DFT results

[r2SCAN] tribarium phosphate (space group P21/c): electron mass (at 26° from the normal to the bc plane) = 0.53 m_e, electron mass (at 6° from [10−1]) = 0.58 m_e, electron mass (along b) = 0.68 m_e
[r²SCAN+rVV10] TlICl4 (space group Fddd): electron mass (along c) = 0.39 m_e, electron mass (along a) = 1.0 m_e, electron mass (along b) = 4.7 m_e
[r²SCAN+rVV10] C12H10N2O7S2Zn2 (space group P-1): electron mass (at 3° from b) = 3.6 m_e, electron mass (at 3° from the normal to the bc plane) = 27 m_e
[r²SCAN+rVV10] LaGaTe2 (space group R-3m): electron mass (in the ab plane) = 0.44 m_e, electron mass (along c) = 0.87 m_e